monoclinic indium germanate, +1% uniaxial strain parallel to [010] | HSE06@PBE | calculated direct band gap: 3.729 eV; vs experiment: unstrained In2Ge2O7 (C2/m): band gap = 4.43 eV
HfGeSiO6 [P2] | r2SCAN+rVV10 | electron effective mass m*: 0.60 mₑ
Mg2CoRhNi4C2 [I4/mmm, tetragonal] | PET-OMat-S (machine-learned potential) | volume: 11.4 Å3/atom
Cu2ZnSnS4 (copper zinc tin sulfide) [I-4, tetragonal] | WC | calculated bandgap energy: 0.00 eV